{"compound": "Ag2HgSiS4", "space_group": "Pmn21", "method": "r2SCAN+rVV10", "remark": "doubtful: it includes the strain energy of another functional's geometry", "formation enthalpy [eV/atom]": -0.45}
{"compound": "aluminum tetraoxycarbide", "space_group": "Cmc2_1, No. 36", "system": "niobium-on-aluminum substitution (site 3 of 3), 12.5% Nb doping", "method": "r2SCAN", "total spin magnetic moment of the cell [Bohr magnetons]": 2}
{"compound": "(010) Nb3Pd surface", "space_group": "Cmmm, No. 65", "system": "film thickness 8.7 Å", "method": "r2SCAN+SOC", "density of states within about 0.2 eV of the Fermi energy [states/eV per atom]": 0.997}
{"compound": "(001) PbTe2 surface", "space_group": "Pnnm, No. 58", "system": "film thickness 11.8 Å", "method": "rev-vdW-DF2", "remark": "doubtful: the gap is so narrow that the bands may be crossed or inverted", "calculated E_gap [eV]": 0.08}
{"compound": "ZrAgIn2", "space_group": "P4/mmm, No. 123", "method": "r2SCAN+rVV10", "V/N [Å3/atom]": 20.5}
{"compound": "(110) calcium silicon nitride surface", "space_group": "I-42d, No. 122", "system": "film thickness 7.4 Å", "method": "PBEsol", "ionization energy [eV]": 4.52}
{"compound": "Nb3Si2", "space_group": "P4/mbm", "method": "SG4", "density of states within about 0.4 eV of the Fermi energy [states/eV per atom]": 0.590}
{"compound": "K2IrO4", "space_group": "C2/m", "system": "(001) surface, 17.4 Å film", "method": "BEEF-vdW", "remark": "doubtful: it includes the strain energy of another functional's geometry", "surface energy [J m⁻²]": 0.57}
{"compound": "Rh3CoAl4", "space_group": "P4/mmm, No. 123", "system": "neutral rhodium-on-aluminum antisite (8-fold site), 32-site supercell", "method": "r2SCAN", "mean radial shift ⟨Δr⟩ of the defect's first neighbours (negative if inward) [Å]": 0.049, "maximum host-atom displacement [Å]": 0.052}
{"compound": "PdGeSe4", "system": "2D slab", "method": "HSE06", "calculated largest spacing between adjacent energy levels near the Fermi level [eV]": 1.033, "calculated E_LUMO − E_HOMO [eV]": 1.033}
{"compound": "(010) Bi3SbSe6 surface", "space_group": "P2_1/m, No. 11", "system": "film thickness 8.2 Å", "method": "PBEsol", "electron affinity χ [eV]": 3.98}
{"compound": "Sn3SSe5", "space_group": "P31m, No. 157", "method": "r2SCAN+D3(BJ)", "direction-averaged hole mass m_h (harmonic mean) [m₀]": 1.078, "arithmetic mean of the Voigt and Reuss shear moduli [GPa]": 20.18, "Young's modulus (Voigt–Reuss–Hill average) [GPa]": 50.24, "elastic tensor component C11 [GPa]": 114.6, "elastic tensor component C12 [GPa]": 30.60, "elastic tensor component C13 [GPa]": 12.23}
{"compound": "Hf3Ta2C5", "space_group": "C2/m, No. 12", "method": "r2SCAN+D3(BJ)-ATM", "density of states within about 0.4 eV of the Fermi energy [states/eV per atom]": 0.244}
{"compound": "Y2AuCuSi2", "space_group": "P-6m2", "system": "(11-20) surface, 4.2 Å film", "method": "HSE12", "calculated E_gap [eV]": 0.86}
{"compound": "Ti3Mo2Si3", "space_group": "Amm2, No. 38", "system": "neutral silicon vacancy (site 3 of 4), 32-site supercell", "method": "N12", "density of states within about 0.4 eV of the Fermi energy [states/eV per atom]": 0.826}
{"compound": "Hf4RhPd3", "space_group": "Pm, No. 6", "system": "gold-on-palladium substitution (site 2 of 3), 1/12 substitution", "method": "r2SCAN", "lattice parameter a [Å]": 5.410, "lattice constant b [Å]": 4.403, "unit cell dimension c [Å]": 6.171, "average distance from the impurity site to the 11 nearest atoms [Å]": 2.926, "relative change in mean atomic volume [%]": 0.501}
{"compound": "LaAgGeTe3", "space_group": "P21/m", "system": "neutral Ge-on-Te antisite (next to 1 Ag, 2 Ge and 3 La), 24-atom cell, from the pure elements", "method": "PBEsol", "E_f [eV]": 2.25}
{"compound": "CuAl7", "space_group": "P1, No. 1", "system": "neutral copper-on-aluminum antisite (next to 12 Al), 32-site supercell", "method": "r2SCAN+D4", "density of states within about 0.4 eV of the Fermi energy [states/eV per atom]": 0.316}
{"compound": "MnPdP", "space_group": "P4/nmm", "system": "(100) surface, 5.4 Å film", "method": "HSE06", "WF [eV]": 4.39}
{"compound": "Nb2MoAl9", "space_group": "C2/m, No. 12", "system": "neutral molybdenum-on-aluminum antisite (site 3 of 5), 36-site supercell", "method": "PBEsol", "density of states within about 0.4 eV of the Fermi energy [states/eV per atom]": 0.388, "total spin magnetic moment of the cell [Bohr magnetons]": 0.000, "highest spin magnetic moment among all atomic sites [Bohr magnetons]": 0.000}
{"compound": "Sr2ZnPAs", "space_group": "Cmc2_1, No. 36", "method": "r2SCAN", "calculated E_gap [eV]": 0.91}
{"compound": "Ta2Ni4AlGe5", "space_group": "I4/mmm, No. 139", "method": "r2SCAN", "formation enthalpy [eV/atom]": -0.04}
{"compound": "Ba4ScNb3O12", "space_group": "Im-3m, No. 229", "system": "neutral niobium vacancy, 40-site supercell", "method": "r2SCAN+D3(BJ)-ATM", "density of states within about 0.4 eV of the Fermi energy [states/eV per atom]": 0.165}
{"compound": "MgZnC2N4", "space_group": "I2_12_12_1, No. 24", "method": "HSE06", "remark": "doubtful", "direction-averaged hole mass m_h (harmonic mean) [m₀]": 2.082}
{"compound": "AuAlS2", "space_group": "P2/c", "system": "(010) surface, 3.5 Å film", "method": "r2SCAN+rVV10", "ionization energy [eV]": 5.49}
{"compound": "tungsten", "space_group": "Pm-3n, No. 223", "method": "rev-vdW-DF2", "remark": "doubtful", "density of states within about 0.2 eV of the Fermi energy [states/eV per atom]": 0.311}
{"compound": "PdSnSe4", "system": "neutral selenium vacancy (next to 2 Pd and 1 Sn) in a sheet, 36-site supercell", "method": "PBEsol", "ionization energy [eV]": 5.48}
{"compound": "Co2AlSi2", "space_group": "P-3m1, No. 164", "system": "molybdenum-on-aluminum substitution, 1/6 substitution", "method": "MACE-MPA-0 (machine-learned potential)", "substitution energy E_sub [eV]": 2.36}
{"compound": "Zr3CuAl3Si2", "space_group": "P31m, No. 157", "system": "neutral silicon-on-aluminum antisite, 54-site supercell", "method": "r2SCAN+SOC", "density of states within about 0.4 eV of the Fermi energy [states/eV per atom]": 0.368}
{"compound": "alumina", "space_group": "Cm, No. 8", "system": "neutral aluminum vacancy, 30-site supercell", "method": "DD-RSH-CAM", "calculated E_LUMO − E_HOMO [eV]": 3.526, "total spin magnetic moment of the cell [Bohr magnetons]": 3, "highest spin magnetic moment among all atomic sites [Bohr magnetons]": 0.785}
{"compound": "HfTi2GeO8", "space_group": "Cm, No. 8", "system": "bismuth-on-titanium substitution (5-fold site), 1/6 substitution", "method": "HSE06", "calculated largest spacing between adjacent energy levels near the Fermi level [eV]": 1.656, "calculated E_LUMO − E_HOMO [eV]": 1.181, "total spin magnetic moment of the cell [Bohr magnetons]": 1, "highest spin magnetic moment among all atomic sites [Bohr magnetons]": 0.228}
{"compound": "Ni8CuAu", "space_group": "C2/m, No. 12", "method": "EAM (force field)", "B_0 [GPa]": 161}